Calculated properties

[LAK on r²SCAN geometries] low-density a-InGaZnO4 (ρ = 4.75 g/cm³), O atom (bonded to 2 In and 1 Ga at 1.88 to 2.12 Å), defect-free, melt-quenched sample 4 (remark: such values missed their lab check; a learned potential made the glass): ¹⁷O NMR quadrupolar coupling parameter C_Q = 4.60 MHz